Simulation summary

We ran HSE on a (100) slab of K3OBr (space group P4/mbm) (7.3 Å slab) and found that its electron affinity is 0.9 eV.
We ran WC on the (001) surface of HfVGe (space group P4/nmm) (14.4 Å film) (remark: doubtful: it includes the strain energy of another functional's geometry) and found that its surface energy is 2.4 J/m2.